r²SCAN+rVV10 predicts that the reaction Ge-H* + Si2Cl6 → Ge-Si(SiCl3)Cl2* + HCl (ligand exchange on a hydrogen-ended surface; SiCl3 = trichlorosilyl) on H-passivated Ge(111), one H per top Ge (1.25 nm² slab cell) (remark: not checked against measurements) has an adsorption energy before reaction, E(adsorbed) − E(separated) of -0.33 eV, a reaction energy from separated reactants to separated products of 0.38 eV, a reaction energy from separated reactants to adsorbed products, before desorption of 0.19 eV and a desorption energy E$_{des}$ (gaseous product) of 0.19 eV. HISS gives a carbon self-interstitial paired with silicon-site magnesium in 4H-CSi (space group P6$_{3}$mc) (quasi-cubic (k) Si site, total magnetic moment 0 μB for q = +2 and 1 μB for q = +1, metastable configuration for q = +2) (remark: it has rearranged away from the named sites; the same atoms are lower as another defect; such values missed their lab check) a vertical luminescence energy for conduction-band electron capture, initial defect charge +2 of 2.59 eV and a Franck-Condon photoionization energy for hole release from charge +2 of 1.09 eV. B2GP-PLYP-D3(BJ)//ωB97X-D3(BJ) gives vapor-phase SeCl(NiPr$_{2}$) splitting into neutral SeCl and NiPr$_{2}$ fragments (remark: not checked against measurements) a bond cleavage energy at 0 K of 2.38 eV. harmonic transition-state theory on rev-vdW-DF2 predicts that the reaction MoCp2* → Mo(cyclo[CCHCHCHCH])(Cp)* + H* on Mo/Si-terminated tetragonal MoSi2(110) (remark: this method missed its lab check on barriers; an adsorbate's ring lies on the surface, and has nearly left its metal) has a 300 °C reverse rate constant per site at unit coverages, log10(k/s⁻¹) of 7.3. r2SCAN predicts that a zinc divacancy in cubic TeZn (lowest formation energy configuration for each q) (remark: not checked against measurements) has a relaxation volume in charge state -2 with the Fermi level at the valence band maximum of -20.6 Å^3, a relaxation volume of the defect with charge -2, electron chemical potential at the CBM of -52.9 Å^3, a lower bound over defect orientations of the formation energy change per unit tensile biaxial strain in the (001) plane, charge -2, Fermi level at VBM of 28 meV/%, a max. slope of formation energy vs. (001) biaxial tensile strain across orientational variants of the defect, q = -2, E$_{F}$ = VBM of 119 meV/%, a rate of change of the formation energy with uniaxial-stress tensile strain along [110], q = -2, Fermi energy at the valence band edge, lowest value over orientations of 9 meV/% and a max ∂E$_{form}$/∂ε for [110] uniaxial stress, tension positive, maximum taken over orientations, charge state q = -2, ε$_{F}$ = VBM of 96 meV/%. r²SCAN+rVV10 predicts that the reaction O-Zr(NEtMe)3* + O3 → O-Zr(NEtMe)2(NMeCHMe-OOOH)* (oxidant's insertion; following O-H* + Zr(NEtMe)4 → O-Zr(NEtMe)3* + HNEtMe; the grafted Zr is bonded to one O and one OH of the surface) on α-cristobalite SiO2(101) with 4.9 single silanols per nm² (1.63 nm² cell) (remark: not checked against measurements; an electron probably moves on adsorption; its electronic state is in doubt; the surface has already gained unpaired spins) has an adsorption energy before reaction, E(adsorbed) − E(separated) of -1.84 eV. G0W0 from r²SCAN + r²SCAN relaxation energies gives silicon-site copper in CN$_{4}$Si$_{2}$ (space group Aea2) (remark: less sure for a partly filled d or f shell; the host's gap may be too narrow; not converged with the cell's size; not checked against measurements) a trap level E$_{t}$ − E$_{v}$ (2+/+) of 1.17 eV. HSE06-D3(BJ)//r²SCAN+rVV10 gives the ligand transfer O* + BBr3 → O-BBr2* + Br*, which hands Br to a top Hf atom (originally bonded to 6 O) on clean monoclinic HfO$_{2}$($\bar{1}$11) surface (lateral cell area of 1.31 nm²) (remark: not checked against measurements; a higher saddle may lie on the way; the saddle covers only a later part of the step) an energy of the transition state relative to the isolated reactants of -3.15 eV.